Calculated properties

At the r2SCAN on HSE06 geometries level, Nᵢ in monoclinic Ga₂O₃ (charge 0, spin 1/2, about C1 symmetry, nucleus: O with 1 N at 1.32 Å and 1 Ga at 1.90 Å, 1.32 Å from the atom with the most spin) shows a net spin on the atom (in its Voronoi cell) of 0.242 electrons.
At the LAK level, α-LuAlB₄ (r2SCAN cell and atomic positions, with b > a > c) shows a product ρλ of resistivity and mean free path (constant mean free path, along a) of 32.8 ×10⁻¹⁶ Ω m², a product ρλ of resistivity and mean free path (constant mean free path, along b) of 32.5 ×10⁻¹⁶ Ω m², a product ρλ of resistivity and mean free path (constant mean free path, along c) of 13.5 ×10⁻¹⁶ Ω m² and a product ρλ of resistivity and mean free path (constant mean free path, from the conductivity's mean over directions) of 22.2 ×10⁻¹⁶ Ω m².
At the TASK level, Si-site C near the boundary between SiO₂ and polar-face 4H-SiC (interface 2: SiO₂ on C-face 4H-SiC(000-1), depth in SiC: 1.4 Å, nearest neighbors of site: 4 C) (remark: one site in one model; shallow levels aren't counted; includes a wider rearrangement of the stack) shows a stable charge with the Fermi level at the VBM of 4H-SiC of 2 e and a stable charge with the Fermi level at the CBM of 4H-SiC of 0.00 e.
According to DFT-HSE06, Znᵢ in diamond-cubic Ge (spin magnetic moments of 0 and 1 μB in charge states +2 and +1, respectively) (remark: such energies were too low in their lab check) has a vertical emission energy if radiative (electron capture at charge +2) of 0.69 eV, a vertical photoionization energy (electron release from charge +1) of 0.72 eV, a vertical emission energy if radiative (hole capture at charge +1) of 0.07 eV and a vertical photoionization energy (hole release from charge +2) of 0.10 eV.